First-principles data

When a bilayer of HfSSe (Se-Hf-S from the bottom) on HfSSe (S-Hf-Se from the bottom) in AbC AcB stacking (sites lettered from the bottom, anions in capitals) is calculated with r2SCAN+rVV10 (remark: not checked against measurements), the energy of the valence band top at the Gamma point measured from the vacuum level above is -6.042 eV, the layer-projected weight of the valence band maximum (VBM) on layer 1 from the bottom is 76 %, the layer-projected weight of the valence band maximum (VBM) on layer 2 from the bottom is 24 %, the conduction band edge at M with respect to the vacuum level above the slab is -4.968 eV, the projected weight of the lowest-energy conduction band state on layer 1 from the bottom is 1 % and the projected weight of the lowest-energy conduction band state on layer 2 from the bottom is 99 %.
When the CH3CH2OH* → CH2CH2OH* + H* step on ruthenium(0001) carrying 1.9 preadsorbed 1,3-cyclohexadiene (chd) molecules per nm² (1.59 nm² cell, chd: 1,3-cyclohexadiene) is calculated with r2SCAN+rVV10//rev-vdW-DF2 (remark: the same calculation in rev-vdW-DF2 missed its lab check on clean surfaces' barriers; any barrier to entering the layer is left out), the TS energy vs. gas-phase reactant is 0.06 eV.
We ran transition-state theory on PBEsol with r2SCAN+rVV10's prefactor on a single Pd adatom on 4H-SiC(0001), with one H on each top Si atom (remark: the same calculation in r2SCAN+rVV10 missed its lab check on barriers; only a scale, as the barrier is under 3 kT) and found that its Γ_hop per path in the easiest direction at 250 °C is 1.7e+11 s⁻¹ and its Γ_hop per path in the easiest direction at 400 °C is 3e+11 s⁻¹.
We ran HSE06 on r2SCAN geometries on an O atom (bonded to 1 Ga and 3 Zn; 3.15 Å from the defect) at an O vacancy with one H 2.8 Å away (charge -1; as H on metal; the missing O was bonded to 2 Ga and 1 Zn; the metals nearest to the vacant site are Ga at 1.5 Å, Zn at 1.9 Å, Ga at 2.1 Å, Zn at 3.3 Å and Ga at 3.4 Å) in a-GaZnO (Ga:Zn = 1:1) (remark: such values missed their lab check; a learned potential made the glass; metals trap two of the electrons) and found that its ¹⁷O quadrupole coupling constant (C_Q) is -3.89 MHz.
We ran r2SCAN on a defect pair of Si on the Hf site and Si on the Hf site (SiHf–SiHf) in hafnon (HfSiO4) (charge 0) (remark: such values missed their lab check; the frozen core may make Si's shifts 10 to 20% too large) and found that its ΔE_B(Si 2p) relative to the perfect crystal (initial state, mean of 2 atoms 2.1 Å from the defect centre) is 1.98 eV.
When anatase-type TiO2 containing 2 interstitial H and 1 Ti-site Be for every 16 formula units (lowest arrangement found, stress-free, space group P1, the ideal anatase cell's axes a ≤ b) is calculated with LDA (remark: the same calculation in r2SCAN+rVV10 missed its lab check), the Δε_soft/ε_ion along a is 0.20 and the c-axis soft-mode contribution normalized to the c-axis ionic dielectric constant is 0.12.
We ran r2SCAN on an O atom (bonded to 1 In and 2 Ga; 3.67 Å from the defect) at interstitial H (charge +1; as a hydroxyl; nearest metals Ga at 2.3 Å, Ga at 2.5 Å, Ga at 2.6 Å, Ga at 2.7 Å and Ga at 2.9 Å) in a-InGaO (In:Ga = 1:5) (remark: not checked against measurements; a learned potential made the glass; without the cell's charged background, about 0.2 eV higher per unit of positive charge; with the core hole its sign may differ) and found that its O 1s binding energy shift in the initial-state approximation, relative to the O mean in the pristine film is -0.57 eV and its initial-state oxygen 1s core-electron binding energy minus that of the same atom without the defect is 0.17 eV.
We ran PBE0-D3(BJ)/SMD//B3LYP-D4 with 12 explicit outer waters on the aqueous equilibrium [Cd(C5H7O2)(H2O)4]⁺ ⇌ [Cd(C5H7O2)(OH)(H2O)3] + H⁺ (ligand, in any protonation state: acetylacetonate) (remark: the same calculation in ωB97M-V/SMD missed its lab check; the method's mean absolute error on like measurements is 2.2 log units) and found that its pKa value at 25 °C is 8.2.
We ran rev-vdW-DF2 on the band of the Al-O stretch of OH bonded to two Al (5 modes per cell) at the reacting site before the step O-H* + O-HfCl3* → (O)2HfCl2* + HCl (earlier: HfCl4 binds at O-H and loses Cl as HCl) on hydroxyl-terminated α-Al2O3(0001) (15.3 μ-OH/nm²) (1.4 nm² cell) (remark: not checked against measurements; less sure, as it couples to atoms that were held) and found that its IR intensity per cell with the field normal to the surface is 19 km/mol.
When Ga on In's site next to a vacancy of In in bixbyite In2O3 (Ia-3) (on the In site with 6 O neighbours at a mean 2.19 Å and the In site with 6 O neighbours at a mean 2.19 Å, net spin 3 μB at charge +2 and 2 μB at charge +1) is calculated with HISS (remark: the same atoms are lower as another defect; such barriers missed their lab check, and real ones can be far lower), the Marcus barrier for conduction-band electron capture by the +2 charge state is 0.30 eV.
When a defect pair of a F-for-O substitution and a H interstitial defect (F_O–H_i) in α-BeO (charge -2, atom: Be with 1 H at 1.40 Å, 3 O at 1.71 to 1.93 Å, 1 F at 1.75 Å and 2 Be at 2.07 to 2.20 Å, 1.4 Å from the defect) is calculated with PBEsol ΔSCF on r2SCAN geometries (remark: such values missed their lab check, which had only other elements), the change in beryllium 1s binding energy from its perfect-crystal value is -2.01 eV.
When an ordered monolayer of the phosphonic acid C12H11O3P (R-PO(OH)2 → RPO3H* + ½ H2, R = biphenyl-4-yl) on clean silver (111) surface (3.47 molecules per nm², 1 per cell) is calculated with rev-vdW-DF2, the average number of bonds between adsorbate and surface, N_b is 3 per molecule and the average O–Ag bond length (molecule–surface) is 2.38 Å.